First-principles data

Formula & Symmetry & System & Functional & Remark & log10 of the argon solubility (atoms per host atom) at 100 °C & log10 of the argon solubility (atoms per host atom) at 400 °C & log10 of the argon solubility (atoms per host atom) at 800 °C \\
\hline
TaN & P-6m2, No. 187 & Ar at an interstitial site, Ar on the N site with that N pushed off-site, p(Ar) = 1 bar, provided no compound forms & r2SCAN meta-GGA & not checked against measurements; the small cell strains the interstitial, raising its energy; a lower, broken-up form of the interstitial isn't counted & -238.1 & -135.1 & -87.3 \\